r²SCAN gives wurtzite indium phosphide (under uniaxial strain of -0.75% in the [11̄00] direction) a strain-induced change in total energy of 0.410 meV per atom and a uniaxial stress (tension positive) of -0.688 GPa. LDA predicts that SnGeO₂ (P4mm, #99) ((001) biaxial strain, ε = -4.5%) has a strain-induced change in total energy of 46.74 meV per atom and an average in-plane normal stress (+ tensile, − compressive) of -12.24 GPa. HSE06+D3(BJ) predicts that TiPtS2Se2 (P3m1) (-3% uniaxial strain along [1-100]) has a strain-induced change in total energy of 7.649 meV per atom and a uniaxial stress (tension positive) of -4.234 GPa. PBEsol predicts that Mg₂BeHgZn₂Te₆ (C2, #5) (+4.5% shear, axes [100] and [010]) has a strain-induced change in total energy of 4.172 meV per atom and a shearing stress of 1.010 GPa. LAK predicts that NaRa₂O₆Br (Fm3̄m, #225) ((001) biaxial strain, ε = -1.5%) has a strain-induced change in total energy of 3.382 meV per atom and an average in-plane normal stress (+ tensile, − compressive) of -2.176 GPa. PBEsol predicts that zinc-blende boron phosphide (under uniaxial strain of +2% in the [110] direction) has a strain-induced change in total energy of 5.254 meV per atom and a uniaxial stress (tension positive) of 7.229 GPa. r²SCAN predicts that magnesium germanium nitride (R3m, #160) ((101̄0) biaxial strain, ε = +2%) has a strain-induced change in total energy of 8.176 meV per atom and an average in-plane normal stress (+ tensile, − compressive) of 5.512 GPa. PBEsol predicts that NaBiHf₂O₆ (Imm2, #44) (under uniaxial strain of +1% in the [001] direction) has a strain-induced change in total energy of 0.721 meV per atom and a uniaxial stress (tension positive) of 1.760 GPa. PBEsol gives CaMgSe₂ (P4/mmm, #123) ((100) biaxial strain, ε = -0.5%) a strain-induced change in total energy of 0.608 meV per atom and an average in-plane normal stress (+ tensile, − compressive) of -0.603 GPa. PBEsol predicts that KCuO (I4/mmm) (+1.5% biaxial strain in the (001) plane) has a strain-induced change in total energy of 2.073 meV per atom and an average in-plane normal stress (+ tensile, − compressive) of 1.108 GPa. GFN1-xTB (tight binding) gives SiSn (R-3m) (+1% uniaxial strain along [0001], other dimensions held) a strain-induced change in total energy of 0.892 meV per atom and a uniaxial stress (tension positive) of 1.063 GPa. LDA gives chalcopyrite cadmium germanium phosphide (I4̄2d, #122) ((110) biaxial strain, ε = -3%) a strain-induced change in total energy of 18.54 meV per atom and an average in-plane normal stress (+ tensile, − compressive) of -4.583 GPa. OFR2 predicts that AlB₂P₃ (P3m1, #156) (under uniaxial strain of +1.5% in the [0001] direction) has a strain-induced change in total energy of 2.834 meV per atom and a uniaxial stress (tension positive) of 4.404 GPa. SevenNet-0 (machine-learned potential) predicts that Ga4PAs2Sb (I-4) (-1% uniaxial strain along [110]) has a strain-induced change in total energy of 0.469 meV per atom and a uniaxial stress (tension positive) of -0.629 GPa. optB86b-vdW gives Pb2SnSSe2 (P-3m1) (-1% biaxial strain in the (10-10) plane) a strain-induced change in total energy of 1.497 meV per atom and an average in-plane normal stress (+ tensile, − compressive) of -0.830 GPa. rigid-ion Morse (force field) gives Ba₃Sn₂O₇ (Cmmm, #65) ((001) biaxial strain, ε = -1%) a strain-induced change in total energy of 2.079 meV per atom and an average in-plane normal stress (+ tensile, − compressive) of -2.273 GPa.